PET-OMat-S (machine-learned potential) gives Pt2Zn3 (P63/mmc, no. 194) (on the lattice of Pt2Sn3) an isotropic shear modulus μ (Hill approximation) of 15.47 GPa, a polycrystalline Young's modulus (Hill) of 38.05 GPa, an elastic modulus C11 of 42.89 GPa, an elastic modulus C12 of 5.50 GPa, an elastic modulus C13 of 10.87 GPa and an elastic modulus C33 of 82.57 GPa.

PBE+D3(BJ) gives Sn2SSe3 (P-3m1) (+1.5% biaxial strain in the (0001) plane) an effective mass of electrons of 0.29 m0.

PBE+U gives MnO (R-3m, no. 166) (-3% biaxial strain in the (0001) plane) a net magnetic moment μ of 0.00 μ_B/atom.

DFT-PBE gives InScAl2N4 (P-42m) (on the lattice of InGaAl2N4) a low-frequency dielectric constant of 10.2.

In the lab, Ga0.6In0.4P (alloy, F-43m) shows a band gap of 1.85 eV (approximate; 30-35 nm film made by In ion implantation of GaP(111) and annealing). r2SCAN0 gives In2Ga3P5 (R3m) a theoretical bandgap of 2.57 eV.

DFT-r2SCAN gives Ag3VO4 (C2/c) (+1.5% biaxial strain in the (001) plane) a distance from O to its farthest first-shell neighbor of 1.747 Å and a strain along the (001) plane normal of -1.575 %.

DFT-PBEsol predicts that Hf3Nb2O10 (I4/mmm, no. 139) (+2.4% biaxial strain in the (001) plane) (remark: doubtful: two programs disagree under PBEsol) has an E(ε) − E(0) of 21.61 meV atom⁻¹.

revPBE+D3(BJ) predicts that Cd2SeTe (R3m, no. 160) (-2% biaxial strain in the (0001) plane) has an average volume per atom of 30.6 Å³ per atom.

Experiment gives NaCl (Fm-3m) a band gap of 8.8 eV (single crystal, approximate, from Wannier-Mott exciton series limit). HSE06@PBE gives rock-salt NaCl a theoretical lowest direct bandgap of 6.492 eV.

HSE03 predicts that CsCu2F3 (Cmcm) has a theoretical bandgap of 2.28 eV.

DFT-PBE gives AuCuSn8 (C222, no. 21) (+1% uniaxial strain along [100]) (remark: doubtful) a mean density of states in a window of roughly ±0.2 eV centred on E_F of 0.451 states/eV per atom.

DFT-HSE06 gives a two-dimensional structure of ScGe2SbSe5 (-3% biaxial strain in its plane) a theoretical lowest direct bandgap of 1.003 eV.

PBE+D3 predicts that LiBaGaP2 (I-4m2, no. 119) has a theoretical lowest direct bandgap of 0.591 eV.

DFT-HSE06 gives HfSSe (P3m1, no. 156) a theoretical bandgap of 1.24 eV.

DFT-PBEsol predicts that LaYScAlO6 (I-4) has a reciprocal of the direction-averaged inverse hole effective mass of 1.103 m0.

DFT-r2SCAN predicts that rock-salt YSe (remark: without LO-TO splitting) has a highest-frequency Γ mode without LO–TO splitting of 206 cm⁻¹.